{"formula": "α-cristobalite SiO2(101) with 4.9 single silanols per nm²", "case": "band of the O-H stretch of weakly hydrogen-bonded OH bonded to Si (the lower in wavenumber of 2 such; one mode per cell) at the reacting site before the step O-H* + HfCp(NMe2)3 → O-Hf(NMe2)3* + CpH, 1.6 nm² cell", "xc": "r²SCAN+rVV10", "mean length of the bonds involved in the stretch [Å]": 0.968, "longitudinal Cartesian force constant between the bonded atoms [eV/Å²]": 47.1, "H···O hydrogen bond distance [Å]": 2.30}